Computed values

- ferroelectric o-phase (Pca21) HfO2 (001) layer between two grounded Ti-terminated TiN (111) contacts, 8 cation planes thick, rock-salt TiN strained to fit the film, abrupt single-domain model, polarization counted from cubic fluorite, with 1 O removed for each outermost cation at its top interface, polarized away from the top interface: PBEsol on r2SCAN+rVV10 geometries (remark: not checked against measurements; an energy is sensitive to spin; includes any change in the interface's reconstruction) energy change from the stoichiometric interface (relative to O2 at 0 K, uncorrected) 5.37 eV per O removed